First-principles data

compound  symmetry  system  theory  calculated E_g [eV]
Cu5Ge  C2/m  -1.2% isotropic strain within the (100) plane  GGA-PBEsol  0.00